At the r2SCAN+D3(BJ) level, a neutral O interstitial in Mg8In in I4/mmm (27-atom cell, Mg-rich) shows a formation enthalpy of -4.3 eV. At the rMS-RPBEl level, a neutral Zr self-interstitial (Zrᵢ) in Zr₅In₃ in P6₃/mcm (32-atom cell, Zr-rich) (remark: doubtful: it includes the strain energy of another functional's geometry) shows a formation enthalpy of 1.4 eV. According to PBEsol, neutral antisite Rh on the Si sublattice (Rh_Si) in YRh₂NiSi₂ in Imma (36-atom cell, from the pure elements) has a formation enthalpy of 1.9 eV. At the LDA level, a neutral Sr vacancy (V_Sr) (3-fold site) in Sr₅Pd₂Sn in Fmmm (32-atom cell, from the pure elements) (remark: doubtful: it includes the strain energy of another functional's geometry) shows a formation enthalpy of 1.8 eV. At the BEEF-vdW level, a neutral Al vacancy (V_Al) (site 2 of 2) in In₄GaAl₂As₇ in R3m (42-atom cell, from the pure elements) (remark: doubtful: it includes the strain energy of another functional's geometry) shows a formation enthalpy of 2.5 eV. At the PET-MAD-S 1.6 (machine-learned potential) level, a neutral Pt vacancy (site 5 of 5) in Pt5SSe8Te in P3m1 (45-atom cell, from the pure elements) (remark: doubtful: it includes the strain energy of another functional's geometry) shows a formation enthalpy of 2.7 eV. At the r²SCAN level, a neutral Si vacancy (V_Si) (next to 1 Ge and 3 Si) in SnGeSi₁₄ in I4̄m2 (32-atom cell, from the pure elements) shows a formation enthalpy of 3.5 eV. According to HSE06, a neutral Ga vacancy (V_Ga) (8-fold site) in Mg₂Ga₅ in I4/mmm (28-atom cell, Mg-rich) (remark: doubtful: it includes the strain energy of another functional's geometry) has a formation enthalpy of 1.1 eV. According to MACE-MPA-0+D3(BJ) (machine-learned potential), neutral antisite Hf on the Cd sublattice (Hf_Cd) (site 3 of 3) in Cd₃Ga₂HfO₈ in Cm (28-atom cell, from the pure elements) has a formation enthalpy of -4.8 eV. According to HSE06, a neutral Ir vacancy (V_Ir) in IrRh in R3̄m (32-atom cell, Rh-rich) (remark: doubtful: it includes the strain energy of another functional's geometry) has a formation enthalpy of 2.0 eV. According to MACE-MPA-0 (machine-learned potential), a neutral Nb vacancy (V_Nb) in Ba₂GaNbO₆ in P4/mmm (40-atom cell, from the pure elements) has a formation enthalpy of 13.5 eV. According to r²SCAN, a neutral Mg vacancy (V_Mg) in MgLa₂YN in P4/mmm (30-atom cell, from the pure elements) has a formation enthalpy of 2.0 eV.